Relaxed structures from a DFT study of these cases:
- B on Si's site with added H near the interface of pseudomorphic Si0.75Ge0.25 on Si(001)
- B on Si's site near the interface of pseudomorphic Si0.75Ge0.25 on Si(001)

They can include metastable forms and reference structures, such as a clean host or a free molecule. Learned potentials proposed many of the starting structures, and made any amorphous part.

A periodic cell (BGe30HSi209, charge -1, net moment 1 μB), relaxed in r2SCAN:
241
Lattice="12.174 0 0 0 12.174 0 0 0 32.9198" pbc="T T T"
Si 7.915 0.604 0.685
Si 11.565 1.859 0.69
Si 3.039 3.038 0.708
Si 6.681 4.292 0.688
Ge 10.345 5.48 0.712
Si 1.831 6.69 0.706
Si 5.471 7.931 0.702
Ge 9.122 9.14 0.711
Ge 0.63 10.315 0.688
Si 4.27 11.571 0.712
Ge 0.013 0.031 2.088
Si 3.659 1.22 2.081
Ge 7.31 2.448 2.083
Si 10.969 3.638 2.106
Si 2.408 4.856 2.062
Si 6.106 6.114 2.055
Si 9.751 7.314 2.12
Si 1.23 8.486 2.108
Si 4.857 9.743 2.087
Si 8.473 10.983 2.088
Ge 4.249 5.502 3.442
Si 7.911 6.715 3.441
Si 1.863 0.615 3.471
Si 5.469 1.802 3.465
Si 9.162 3.034 3.48
Si 0.603 4.28 3.463
Si 11.58 7.9 3.479
Si 3.04 9.141 3.469
Si 6.67 10.357 3.464
Ge 10.306 11.573 3.5
Si 6.087 0.007 4.846
Si 3.612 7.324 4.847
Si 7.294 8.521 4.798
Si 10.972 9.714 4.835
Si 2.465 10.979 4.831
Si 9.72 1.248 4.9
Ge 1.208 2.439 4.876
Ge 4.868 3.631 4.882
Ge 8.531 4.882 4.859
Si 0.004 6.082 4.862
Si 7.886 0.644 6.232
Si 1.822 6.687 6.233
Ge 5.479 7.889 6.215
Ge 9.133 9.085 6.212
Ge 0.619 10.372 6.232
Si 4.26 11.619 6.21
Si 11.533 1.83 6.28
Si 3.029 3.054 6.293
Si 6.705 4.256 6.271
Si 10.38 5.469 6.26
Si 3.654 1.229 7.631
Si 7.301 2.443 7.633
Si 2.427 4.882 7.635
Si 6.077 6.056 7.637
Si 9.72 7.253 7.629
Si 1.207 8.503 7.594
Ge 4.881 9.79 7.612
Ge 8.536 10.98 7.626
Si -0.001 0.031 7.655
Si 10.954 3.655 7.651
Si 1.833 0.632 9.006
Si 5.474 1.857 8.996
Si 9.121 3.036 9.013
Si 0.611 4.27 9.015
Si 4.258 5.448 9.005
Si 7.901 6.653 8.988
Ge 11.553 7.919 9.014
Ge 3.004 9.146 9.013
Si 6.709 10.36 9.018
Si 10.374 11.579 9.036
Ge 6.115 0.032 10.397
Si 9.729 1.216 10.384
Si 1.249 2.456 10.376
Si 4.862 3.646 10.401
Si 8.479 4.85 10.374
Si 0.021 6.079 10.399
Ge 3.655 7.272 10.425
Ge 7.31 8.506 10.392
Si 10.95 9.764 10.424
Si 2.379 10.987 10.392
Si 7.95 0.637 11.808
Ge 11.586 1.801 11.764
Si 3.04 3.053 11.781
Si 6.678 4.264 11.777
Ge 10.315 5.514 11.753
Si 1.804 6.676 11.809
Si 5.494 7.877 11.813
Si 9.134 9.162 11.793
Si 0.606 10.343 11.785
Ge 4.223 11.576 11.786
Si 1.232 8.525 13.146
Si 3.604 1.235 13.172
Si 7.322 2.466 13.152
Ge 10.952 3.664 13.195
Si 2.442 4.867 13.168
Si 6.081 6.07 13.187
Si 9.695 7.342 13.162
Ge 4.881 9.709 13.213
Si 8.524 10.972 13.168
Si 0.006 12.135 13.178
Si 1.82 0.56 14.547
Ge 5.473 1.832 14.541
Si 0.642 4.263 14.54
Si 7.9 6.708 14.548
Ge 11.549 7.947 14.538
Si 10.348 11.553 14.53
Si 9.092 3.094 14.569
Si 4.243 5.491 14.56
Si 3.013 9.104 14.576
Si 6.739 10.352 14.58
Ge 9.711 1.221 15.914
Ge 1.227 2.417 15.928
Si 4.871 3.685 15.934
Si 8.527 4.919 15.949
Si 7.329 8.52 15.944
Si 10.938 9.778 15.948
Si 2.406 10.921 15.941
Si 6.077 12.152 15.938
Ge 0.018 6.071 15.955
Si 3.623 7.303 15.956
Si 7.876 0.594 17.312
Si 11.55 1.822 17.313
Si 3.074 3.061 17.307
Si 6.697 4.286 17.29
Si 5.477 7.92 17.279
Si 9.158 9.1 17.33
Si 0.592 10.308 17.333
Si 4.24 11.549 17.284
Si 10.331 5.526 17.353
Si 1.814 6.741 17.374
Si 3.65 1.215 18.645
Si 7.295 2.445 18.647
Si 10.937 3.651 18.642
Si 2.435 4.876 18.665
Si 6.115 6.113 18.658
Si 4.821 9.722 18.654
Si 8.508 10.941 18.652
Si 12.155 12.163 18.651
Si 9.93 7.385 18.792
Si 1.002 8.467 18.801
Si 1.81 0.625 20.002
Si 5.473 1.828 20.008
Si 9.129 3.027 20.01
Si 0.572 4.298 19.992
Si 4.272 5.502 20.018
Si 7.98 6.722 19.988
B 11.536 7.944 19.976
Si 2.963 9.118 19.998
Si 6.672 10.33 20.005
Si 10.354 11.494 20.017
H 1.563 6.597 20.703
Si 12.156 6.322 21.121
Si 11.019 9.538 21.201
Si 9.748 1.181 21.352
Si 1.198 2.468 21.351
Si 4.877 3.665 21.363
Si 8.543 4.881 21.355
Si 3.664 7.334 21.384
Si 7.324 8.517 21.367
Si 2.43 10.966 21.361
Si 6.089 12.171 21.36
Si 7.92 0.603 22.717
Si 11.561 1.827 22.713
Si 3.036 3.056 22.708
Si 6.712 4.269 22.715
Si 10.402 5.524 22.666
Si 1.809 6.733 22.714
Si 5.503 7.928 22.727
Si 9.191 9.127 22.665
Si 0.569 10.32 22.655
Si 4.258 11.573 22.716
Si 10.966 3.682 24.041
Si 12.165 12.152 24.043
Si 3.649 1.229 24.07
Si 7.312 2.438 24.071
Si 2.413 4.883 24.06
Si 6.095 6.093 24.078
Si 9.745 7.309 24.058
Si 1.212 8.554 24.079
Si 4.88 9.751 24.079
Si 8.551 10.941 24.05
Si 1.816 0.602 25.414
Si 5.48 1.833 25.429
Si 9.143 3.062 25.416
Si 0.603 4.266 25.431
Si 4.253 5.489 25.418
Si 7.926 6.699 25.431
Si 11.562 7.921 25.431
Si 3.049 9.144 25.433
Si 6.717 10.351 25.423
Si 10.352 11.571 25.43
Si 6.097 0.004 26.786
Si 9.746 1.232 26.785
Si 1.215 2.433 26.783
Si 4.866 3.661 26.785
Si 8.524 4.873 26.794
Si -0.001 6.095 26.793
Si 3.652 7.312 26.787
Si 7.312 8.525 26.792
Si 10.958 9.746 26.796
Si 2.44 10.968 26.793
Si 3.043 3.046 28.148
Si 5.481 7.916 28.147
Si 7.917 0.622 28.15
Si 11.569 1.834 28.157
Si 6.692 4.265 28.152
Si 10.348 5.481 28.158
Si 1.828 6.703 28.153
Si 9.133 9.14 28.16
Si 0.614 10.354 28.154
Si 4.268 11.574 28.153
Si 0.007 0.007 29.517
Si 3.657 1.227 29.519
Si 7.3 2.44 29.52
Si 10.959 3.659 29.527
Si 2.437 4.875 29.513
Si 6.081 6.09 29.515
Si 9.735 7.307 29.517
Si 1.223 8.53 29.518
Si 4.874 9.741 29.509
Si 8.523 10.97 29.518
Si 1.832 0.615 30.883
Si 5.477 1.834 30.892
Si 9.126 3.046 30.883
Si 0.618 4.269 30.883
Si 4.257 5.484 30.886
Si 7.904 6.702 30.875
Si 11.566 7.913 30.871
Si 3.056 9.131 30.88
Si 6.693 10.357 30.878
Si 10.353 11.579 30.878
Si 1.222 2.442 32.249
Si 8.496 4.872 32.233
Si 0.02 6.102 32.241
Si 7.277 8.522 32.236
Si 10.954 9.741 32.216
Si 2.474 10.966 32.234
Si 6.086 0.003 32.252
Si 9.743 1.224 32.254
Si 4.859 3.659 32.258
Si 3.651 7.308 32.259

A periodic cell (BGe30HSi209), relaxed in r2SCAN:
241
Lattice="12.174 0 0 0 12.174 0 0 0 32.9198" pbc="T T T"
Si 7.915 0.598 0.69
Si 11.565 1.852 0.694
Si 3.039 3.031 0.711
Si 6.681 4.285 0.691
Ge 10.344 5.474 0.715
Si 1.83 6.683 0.71
Si 5.469 7.923 0.707
Ge 9.121 9.133 0.716
Ge 0.629 10.308 0.693
Si 4.27 11.564 0.716
Ge 0.013 0.025 2.091
Si 3.659 1.215 2.083
Ge 7.31 2.443 2.085
Si 10.969 3.632 2.107
Si 2.408 4.85 2.064
Si 6.106 6.107 2.058
Si 9.751 7.308 2.122
Si 1.231 8.48 2.11
Si 4.857 9.738 2.089
Si 8.473 10.978 2.091
Ge 4.249 5.498 3.442
Si 7.91 6.711 3.441
Si 1.863 0.612 3.471
Si 5.469 1.799 3.465
Si 9.162 3.031 3.48
Si 0.603 4.277 3.463
Si 11.58 7.896 3.479
Si 3.04 9.137 3.469
Si 6.67 10.354 3.465
Ge 10.307 11.569 3.5
Si 6.088 0.005 4.844
Si 3.612 7.322 4.846
Si 7.295 8.518 4.796
Si 10.973 9.712 4.834
Si 2.465 10.976 4.83
Si 9.72 1.246 4.897
Ge 1.209 2.437 4.873
Ge 4.869 3.628 4.88
Ge 8.531 4.88 4.857
Si 0.004 6.08 4.86
Si 7.887 0.644 6.229
Si 1.822 6.687 6.229
Ge 5.479 7.889 6.211
Ge 9.134 9.085 6.208
Ge 0.619 10.371 6.228
Si 4.26 11.619 6.207
Si 11.533 1.83 6.276
Si 3.029 3.053 6.288
Si 6.705 4.257 6.267
Si 10.38 5.469 6.256
Si 12.173 0.032 7.649
Si 3.655 1.23 7.625
Si 7.301 2.444 7.627
Si 10.955 3.656 7.645
Si 2.428 4.883 7.629
Si 6.079 6.057 7.631
Si 9.721 7.254 7.624
Si 1.208 8.504 7.589
Ge 4.882 9.791 7.607
Ge 8.537 10.98 7.62
Si 1.832 0.636 8.997
Si 5.474 1.861 8.987
Si 9.121 3.039 9.005
Si 0.611 4.274 9.006
Si 4.26 5.451 8.996
Si 7.902 6.656 8.982
Ge 11.553 7.922 9.007
Ge 3.006 9.15 9.006
Si 6.709 10.363 9.01
Si 10.373 11.582 9.029
Ge 6.115 0.037 10.387
Si 9.729 1.221 10.374
Si 1.25 2.462 10.364
Si 4.864 3.651 10.39
Si 8.48 4.853 10.365
Si 0.022 6.084 10.39
Ge 3.658 7.276 10.415
Ge 7.312 8.51 10.384
Si 10.951 9.768 10.416
Si 2.379 10.992 10.381
Ge 11.587 1.809 11.749
Ge 10.317 5.519 11.741
Si 7.948 0.645 11.797
Si 3.041 3.062 11.766
Si 6.68 4.269 11.767
Si 1.806 6.683 11.797
Si 5.496 7.882 11.803
Si 9.134 9.169 11.784
Si 0.606 10.35 11.774
Ge 4.221 11.584 11.772
Si 7.323 2.473 13.143
Si 9.695 7.348 13.148
Si 1.235 8.532 13.132
Si 3.607 1.247 13.155
Ge 10.953 3.67 13.181
Si 2.445 4.875 13.154
Si 6.084 6.075 13.177
Ge 4.878 9.717 13.194
Si 8.524 10.983 13.155
Si 0.008 12.146 13.163
Si 1.822 0.578 14.526
Ge 5.472 1.842 14.53
Si 0.644 4.27 14.523
Si 4.245 5.496 14.548
Si 7.903 6.714 14.537
Ge 11.55 7.957 14.519
Si 10.348 11.572 14.513
Si 9.096 3.102 14.557
Si 3.015 9.112 14.561
Si 6.733 10.365 14.559
Ge 9.714 1.235 15.908
Ge 1.228 2.43 15.914
Si 4.873 3.694 15.925
Si 8.53 4.924 15.939
Ge 0.018 6.08 15.932
Si 3.628 7.31 15.941
Si 7.315 8.531 15.916
Si 10.935 9.792 15.92
Si 2.419 10.942 15.912
Si 6.077 12.161 15.923
Si 7.872 0.608 17.297
Si 11.554 1.848 17.306
Si 3.074 3.065 17.297
Si 6.702 4.291 17.279
Si 10.34 5.539 17.337
Si 1.813 6.75 17.35
Si 5.478 7.927 17.268
Si 9.136 9.139 17.287
Si 0.59 10.358 17.285
Si 4.244 11.558 17.271
Si 12.157 0.012 18.64
Si 3.656 1.219 18.639
Si 7.296 2.452 18.638
Si 10.939 3.675 18.648
Si 6.127 6.119 18.643
Si 4.825 9.729 18.641
Si 8.496 10.958 18.64
Si 2.462 4.896 18.651
Si 9.888 7.417 18.727
Si 1.037 8.53 18.726
B 11.483 8.168 19.808
Si 1.826 0.596 19.994
Si 5.48 1.825 20.004
Si 9.129 3.033 20.007
Si 0.635 4.217 19.98
Si 4.295 5.491 20.008
Si 7.981 6.735 19.986
Si 2.97 9.121 19.986
Si 6.668 10.334 19.999
Si 10.339 11.542 19.994
H 11.835 7.129 20.572
Si 10.994 9.618 21.201
Si 8.516 4.874 21.344
Si 3.655 7.316 21.348
Si 9.738 1.197 21.359
Si 1.226 2.408 21.373
Si 4.876 3.653 21.364
Si 7.304 8.518 21.364
Si 2.437 10.949 21.364
Si 6.088 12.168 21.36
Si 0.071 5.886 21.515
Si 7.916 0.595 22.721
Si 11.562 1.805 22.72
Si 3.052 3.036 22.724
Si 6.702 4.259 22.722
Si 5.477 7.914 22.72
Si 9.176 9.119 22.66
Si 0.576 10.309 22.657
Si 4.263 11.562 22.72
Si 10.31 5.451 22.758
Si 1.874 6.701 22.761
Si 3.655 1.208 24.084
Si 7.308 2.425 24.078
Si 10.961 3.621 24.099
Si 2.446 4.846 24.103
Si 6.086 6.085 24.08
Si 9.74 7.316 24.078
Si 1.209 8.534 24.079
Si 4.874 9.738 24.081
Si 8.548 10.931 24.055
Si 12.167 12.134 24.055
Si 1.817 0.59 25.424
Si 5.483 1.818 25.441
Si 7.915 6.693 25.439
Si 11.566 7.907 25.445
Si 3.044 9.131 25.437
Si 6.714 10.335 25.425
Si 10.35 11.554 25.438
Si 9.125 3.028 25.453
Si 0.609 4.251 25.454
Si 4.272 5.471 25.453
Si 9.742 1.203 26.809
Si 1.217 2.416 26.8
Si 4.875 3.64 26.807
Si 8.521 4.863 26.803
Si -0.001 6.082 26.809
Si 3.65 7.303 26.799
Si 7.309 8.516 26.802
Si 10.958 9.734 26.806
Si 2.437 10.953 26.801
Si 6.097 12.161 26.794
Si 7.912 0.6 28.166
Si 11.568 1.82 28.17
Si 3.045 3.033 28.162
Si 6.696 4.253 28.169
Si 10.345 5.469 28.167
Si 1.829 6.693 28.165
Si 5.48 7.907 28.158
Si 9.132 9.126 28.167
Si 0.613 10.343 28.164
Si 4.266 11.56 28.159
Si 3.658 1.212 29.527
Si 7.303 2.425 29.53
Si 10.957 3.647 29.535
Si 2.437 4.864 29.522
Si 6.08 6.081 29.524
Si 9.735 7.296 29.525
Si 1.222 8.52 29.527
Si 4.874 9.731 29.518
Si 8.523 10.953 29.531
Si 0.007 12.168 29.528
Si 1.832 0.604 30.891
Si 5.476 1.823 30.899
Si 9.126 3.035 30.892
Si 0.616 4.26 30.889
Si 4.256 5.475 30.894
Si 7.902 6.693 30.883
Si 11.564 7.904 30.878
Si 3.055 9.122 30.887
Si 6.692 10.345 30.887
Si 10.353 11.569 30.886
Si 8.496 4.863 32.238
Si 0.02 6.094 32.246
Si 7.276 8.512 32.243
Si 10.954 9.732 32.223
Si 2.474 10.957 32.241
Si 9.744 1.215 32.261
Si 1.222 2.433 32.253
Si 4.858 3.65 32.262
Si 3.65 7.3 32.264
Si 6.088 12.168 32.259

A periodic cell (BGe30HSi209, charge -2), relaxed in r2SCAN:
241
Lattice="12.174 0 0 0 12.174 0 0 0 32.9198" pbc="T T T"
Si 7.913 0.603 0.686
Si 11.562 1.858 0.691
Si 3.037 3.037 0.709
Si 6.679 4.291 0.689
Ge 10.342 5.479 0.713
Si 1.828 6.689 0.707
Si 5.467 7.929 0.703
Ge 9.119 9.139 0.712
Ge 0.626 10.314 0.689
Si 4.267 11.57 0.713
Ge 0.011 0.03 2.09
Si 3.657 1.22 2.083
Ge 7.307 2.447 2.085
Si 10.966 3.637 2.107
Si 2.405 4.855 2.063
Si 6.104 6.113 2.057
Si 9.748 7.313 2.121
Si 1.228 8.485 2.109
Si 4.855 9.742 2.088
Si 8.471 10.982 2.09
Ge 4.247 5.501 3.444
Si 7.909 6.714 3.443
Si 1.861 0.615 3.473
Si 5.467 1.801 3.467
Si 9.16 3.033 3.482
Si 0.601 4.279 3.465
Si 11.578 7.899 3.481
Si 3.038 9.14 3.471
Si 6.668 10.357 3.466
Ge 10.304 11.572 3.502
Si 6.085 0.007 4.848
Si 3.61 7.323 4.85
Si 7.293 8.52 4.8
Si 10.971 9.714 4.838
Si 2.463 10.978 4.833
Si 9.718 1.248 4.903
Ge 1.207 2.439 4.878
Ge 4.866 3.63 4.885
Ge 8.529 4.882 4.862
Si 0.002 6.081 4.865
Si 7.885 0.644 6.235
Si 1.82 6.687 6.237
Ge 5.477 7.889 6.218
Ge 9.132 9.084 6.215
Ge 0.617 10.37 6.235
Si 4.258 11.618 6.213
Si 11.531 1.829 6.283
Si 3.027 3.053 6.296
Si 6.704 4.256 6.274
Si 10.379 5.469 6.263
Si 3.653 1.228 7.635
Si 7.3 2.443 7.636
Si 2.426 4.881 7.639
Si 6.076 6.056 7.64
Si 9.719 7.252 7.633
Si 1.206 8.502 7.599
Ge 4.879 9.79 7.617
Ge 8.535 10.979 7.63
Si 12.172 0.031 7.658
Si 10.953 3.655 7.654
Si 1.832 0.632 9.009
Si 5.473 1.857 8.999
Si 9.12 3.036 9.017
Si 0.61 4.269 9.02
Si 4.258 5.448 9.009
Si 7.9 6.653 8.992
Ge 11.552 7.918 9.019
Ge 3.003 9.146 9.019
Si 6.707 10.36 9.022
Si 10.373 11.578 9.04
Ge 6.114 0.033 10.401
Si 9.73 1.215 10.387
Si 1.248 2.456 10.381
Si 4.862 3.647 10.405
Si 8.48 4.85 10.379
Si 0.02 6.078 10.406
Ge 3.655 7.271 10.431
Ge 7.309 8.506 10.397
Si 10.949 9.764 10.429
Si 2.378 10.988 10.396
Si 7.951 0.636 11.812
Ge 11.586 1.799 11.769
Si 3.04 3.054 11.784
Si 6.68 4.264 11.781
Ge 10.315 5.513 11.761
Si 1.803 6.676 11.816
Si 5.494 7.878 11.82
Si 9.133 9.161 11.799
Si 0.605 10.342 11.79
Ge 4.221 11.577 11.79
Si 3.604 1.237 13.177
Si 7.326 2.465 13.156
Ge 10.953 3.662 13.202
Si 2.442 4.866 13.174
Si 6.084 6.069 13.193
Si 9.695 7.343 13.169
Si 1.231 8.525 13.153
Ge 4.879 9.712 13.218
Si 8.525 10.973 13.174
Si 0.006 12.134 13.185
Ge 5.477 1.832 14.543
Si 0.642 4.26 14.548
Ge 11.548 7.95 14.547
Si 10.349 11.549 14.539
Si 1.821 0.561 14.552
Si 9.094 3.093 14.578
Si 4.246 5.49 14.565
Si 7.902 6.708 14.557
Si 3.013 9.108 14.582
Si 6.738 10.353 14.585
Ge 9.715 1.22 15.923
Ge 1.229 2.415 15.937
Si 4.875 3.682 15.936
Si 2.399 10.923 15.948
Si 6.077 12.153 15.944
Si 8.533 4.919 15.96
Ge 0.019 6.07 15.957
Si 3.622 7.303 15.956
Si 7.327 8.521 15.95
Si 10.945 9.781 15.962
Si 7.876 0.595 17.32
Si 11.551 1.824 17.326
Si 3.081 3.06 17.311
Si 6.699 4.286 17.296
Si 5.475 7.918 17.286
Si 9.157 9.097 17.334
Si 4.239 11.548 17.286
Si 10.337 5.527 17.367
Si 1.819 6.734 17.373
Si 0.603 10.287 17.353
Si 3.65 1.212 18.649
Si 7.298 2.446 18.656
Si 10.946 3.652 18.66
Si 2.438 4.874 18.666
Si 6.117 6.11 18.668
Si 4.824 9.725 18.659
Si 8.513 10.941 18.659
Si 12.159 12.157 18.652
Si 9.926 7.391 18.805
Si 1.019 8.424 18.839
Si 1.81 0.622 20.009
Si 5.472 1.829 20.014
Si 9.126 3.043 20.023
Si 0.589 4.292 20.001
Si 4.268 5.501 20.017
Si 7.981 6.715 19.999
B 11.512 7.973 19.976
Si 2.972 9.118 20.006
Si 6.675 10.327 20.009
Si 10.357 11.503 20.026
H 1.559 6.728 20.123
Si 0.175 6.385 21.029
Si 11.011 9.544 21.206
Si 9.747 1.191 21.355
Si 1.193 2.461 21.357
Si 4.871 3.666 21.367
Si 8.56 4.891 21.384
Si 3.644 7.324 21.379
Si 7.323 8.514 21.375
Si 2.432 10.962 21.363
Si 6.088 12.169 21.364
Si 10.483 5.554 22.593
Si 7.92 0.603 22.72
Si 11.556 1.835 22.724
Si 3.029 3.061 22.714
Si 6.712 4.27 22.71
Si 1.806 6.727 22.715
Si 5.488 7.917 22.716
Si 9.19 9.118 22.676
Si 0.572 10.31 22.662
Si 4.257 11.572 22.721
Si 10.951 3.713 24.02
Si 9.752 7.277 24.037
Si 12.162 12.15 24.042
Si 3.648 1.23 24.072
Si 7.31 2.44 24.072
Si 2.409 4.893 24.067
Si 6.093 6.091 24.078
Si 1.218 8.537 24.084
Si 4.877 9.742 24.077
Si 8.548 10.936 24.052
Si 1.813 0.602 25.415
Si 5.479 1.833 25.43
Si 9.15 3.062 25.41
Si 0.592 4.262 25.424
Si 4.252 5.484 25.421
Si 7.931 6.702 25.423
Si 11.553 7.917 25.423
Si 3.044 9.145 25.436
Si 6.713 10.348 25.423
Si 10.351 11.568 25.432
Si 6.094 0.002 26.786
Si 9.742 1.232 26.784
Si 1.207 2.435 26.781
Si 4.866 3.66 26.788
Si 8.522 4.872 26.787
Si 12.17 6.093 26.788
Si 3.651 7.31 26.788
Si 7.309 8.52 26.791
Si 10.954 9.739 26.793
Si 2.438 10.968 26.795
Si 3.039 3.045 28.146
Si 5.479 7.916 28.148
Si 7.915 0.618 28.15
Si 11.565 1.831 28.157
Si 6.694 4.264 28.151
Si 10.345 5.479 28.154
Si 1.824 6.701 28.15
Si 9.128 9.138 28.159
Si 0.609 10.353 28.152
Si 4.265 11.575 28.156
Si 0.003 0.004 29.517
Si 3.654 1.228 29.52
Si 7.299 2.438 29.519
Si 10.956 3.658 29.525
Si 2.434 4.874 29.511
Si 6.08 6.089 29.514
Si 9.732 7.305 29.515
Si 1.22 8.528 29.517
Si 4.871 9.74 29.511
Si 8.519 10.967 29.519
Si 1.828 0.614 30.883
Si 5.474 1.834 30.892
Si 9.124 3.044 30.884
Si 0.615 4.268 30.882
Si 4.255 5.482 30.885
Si 7.902 6.701 30.876
Si 11.563 7.912 30.87
Si 3.052 9.131 30.88
Si 6.69 10.355 30.879
Si 10.349 11.577 30.878
Si 1.219 2.441 32.249
Si 8.494 4.871 32.234
Si 0.018 6.101 32.24
Si 7.274 8.52 32.237
Si 10.951 9.739 32.216
Si 2.471 10.965 32.235
Si 6.084 0.002 32.253
Si 9.741 1.223 32.255
Si 4.856 3.659 32.259
Si 3.648 7.307 32.259
